{"formula": "Cl2 adsorbed on bare NiSi(010), in the setting Pnma, whose b is the shortest axis", "case": "coverage 0.89 per nm², reacted: split into 2 × Cl (on Si), 1 Cl-Cl bond opened", "xc": "r²SCAN+rVV10", "remark": "the thin slab distorts; the surface is metastable, as it has a lower form", "nonlocal dispersion component of E_ads [eV]": -0.23}